1. In-Zn-O in the amorphous phase (In:Zn at. ratio 2:1), In atom (bonded to 5 O; 3.09 Å from the defect) at an O vacancy holding one H (charge +1; as H on metal; the missing O was bonded to 3 In and 1 Zn; nearest metals In at 1.9 Å, In at 2.3 Å, In at 2.3 Å, Zn at 2.7 Å and In at 3.3 Å): LAK on r²SCAN geometries (remark: such values missed their lab check, which had only other elements; a learned potential made the glass) ¹¹⁵In C_Q 165 MHz
2. Ga-Zn-O in the amorphous phase (Ga:Zn at. ratio 5:1), O atom (neighbours Ga at 1.93 Å (which has 4 O), Ga at 1.95 Å (5 O), Ga at 1.95 Å (3 O), Zn at 2.37 Å (6 O); 2.67 Å from the defect) at an O vacancy (charge 0; the missing O was bonded to 3 Ga; nearest metals Ga at 1.5 Å, Ga at 1.6 Å, Ga at 2.8 Å, Ga at 3.1 Å and Ga at 3.7 Å), spectrum broadened by 1 eV, photon energies calibrated using the experimental ZnO peak: LAK with a full core hole on r²SCAN geometries (remark: not checked against measurements; a learned potential made the glass) O K-edge absorption intensity at the top of peak 1 of 3 (as a cross section) 1.25 Mb, O K-edge absorption cross section at the 2nd of 3 peaks 0.87 Mb, O K-edge XANES intensity at the top of peak 3 of 3 (as a cross section) 0.83 Mb
3. zinc-blende GaP (F-43m), Ga on P's site, charge -1, spin 1/2, about Cs symmetry, nucleus: Ga with 1 Ga at 2.35 Å and 3 P at 2.37 to 2.38 Å, 2.35 Å from the atom with the most spin: PBEsol on HSE06 geometries (remark: the isotropic part lacks core polarization) ⁶⁹Ga isotropic hyperfine coupling -48.0 MHz, ⁶⁹Ga anisotropic hyperfine parameter b (A∥ = a + 2b) 0.17 MHz
4. amorphous InGaZnO4, Ga atom (bonded to 5 O; 3.89 Å from the defect) at an O vacancy with one H 2.7 Å away (charge -1; as H on metal; the missing O was bonded to 1 In and 3 Zn; the metals nearest to the vacant site are In at 1.4 Å, Zn at 2.2 Å, Zn at 2.4 Å, Zn at 3.0 Å and In at 3.2 Å): LAK on r²SCAN geometries (remark: such values missed their lab check; a learned potential made the glass; metals trap two of the electrons, and in HSE06 such forms are almost never as stable as charge +1; includes a lasting rearrangement of the glass) ⁷¹Ga quadrupolar coupling constant C_Q 9.9 MHz
5. amorphous indium gallium zinc oxide with an atomic ratio of In:Ga:Zn = 2:3:1, O atom (bonded to 2 In and 1 Ga; 3.51 Å from the defect) at interstitial H (charge -1; as a hydroxyl; nearest metals Ga at 2.5 Å, In at 2.6 Å, In at 2.7 Å, In at 3.0 Å and In at 3.2 Å): LAK on r²SCAN geometries (remark: such values missed their lab check; a learned potential made the glass; it may ionize in a larger cell; metals trap two of the electrons, and in HSE06 such forms are almost never as stable as charge +1) electric quadrupole coupling constant C_Q of the O-17 nucleus 4.95 MHz
6. hexagonal La2O3 (P-3m1), Ge on La's site next to Si on La's site, charge -1, spin 1/2, about C1 symmetry, nucleus: La with 7 O at 2.36 to 2.80 Å, 3.41 Å from the atom with the most spin: HSE06 (remark: this charge is never the stable one) site spin magnetisation (Voronoi-cell integration) 0.028 electrons, atomic p spin population ρ_p (PAW sphere) 0.001 electrons, N_d↑ − N_d↓ in the atom's PAW sphere 0.010 electrons, f-electron spin density integrated over the atomic PAW sphere 0.004 electrons
7. amorphous SiO2 with an amorphous Al2O3 overlayer, O atom (bonded to 3 Al at 1.75 to 2.00 Å; 2.4 Å from the defect's centre; 3.0 Å into the amorphous Al2O3 from the interface) at an O vacancy with added 2 H (charge +4; 1.4 Å into the amorphous Al2O3 from the interface) in a stack: HSE06 ΔSCF (remark: atoms' shifts narrowly missed their lab check; one small model of the interface; includes a wider rearrangement of the stack; an unsure alignment; the passivant doesn't stay bonded at the defect) ΔBE (O 1s, same atom, with defect minus without) 2.19 eV
8. MoC (P-6m2), Si migration by the vacancy mechanism, on C's site, paired with a vacancy of C: r²SCAN silicon Bader net charge in the minimum-energy state 0.17 e, Si magnetic moment in the lowest-energy configuration 0 μ_B, ΔV_rel (ground state) 9.0 Å^3, minimum Si-Mo distance in the ground state 2.31 Å, minimum Si-C distance in the ground state 2.82 Å
9. inward diffusion of Si at the Al-terminated Al3Ti(110) surface, 1.4 Si atoms/nm², from its most stable site up to 2.15 Å deep to that 2.15 to 5 Å deep: RPBE on rescaled rev-vdW-DF2 geometries (remark: not checked against measurements; metastable, as a structure with a displaced host atom lies over 1 eV lower; a lower minimum on the outer side makes the barrier from there higher; the saddle leads to a state with a displaced host atom; not the effective barrier, as the route passes a lower minimum that would trap the atom) transition-state energy relative to the initial state, excluding zero-point energy 0.72 eV
10. N interstitial near the amorphous HfO2/amorphous In3GaZn2O8 interface, 0.6 Å into the amorphous In3GaZn2O8 from interface 2, bonded to 2 O at charge +3, bonded to 2 Hf + 1 In + 1 O at charge -1: HISS (remark: one site in one model; includes a wider rearrangement of the stack; not converged with the cell's size; the same calculation in HSE06 missed its lab check) +3/+2 trap level above the valence band edge of amorphous In3GaZn2O8 1.65 eV
11. step H2* + Br* → HBr* + H* on Mo(321) with a preadsorbed Br coverage of 7.2 nm⁻², cell cross-section 1.11 nm^2: rev-vdW-DF2 (remark: not checked against measurements) Δ_rE for separately adsorbed species 0.83 eV
12. CO on the clean (001) surface of tetragonal β-Mo2N-type W2N, molecular adsorption, coverage 0.68 nm⁻²: vdW-DF2 (remark: the surface is metastable, as it has a lower form) closest bonding distance of adsorbate C to surface W 2.06 Å